First-principles data

r²SCAN+rVV10 run on α-cristobalite SiO₂(101) slab bearing 4.9 single silanols (≡Si-OH) per square nanometer of surface, band of the C-C stretch of CH3 bonded to C (one mode per cell) at the reacting site after the step Hf-O-H* + ZnEt2 → Hf-O-ZnEt* + C2H6 (earlier: HfCl4 binds at O-H and loses Cl as HCl, then H2O replaces the grafted group's Cl with OH, releasing HCl (three times)), supercell cross-section 1.6 nm² (remark: not checked against measurements; the product may have lower forms) finished: IR intensity per cell from the dynamic dipole normal to the surface = 0.0 km/mol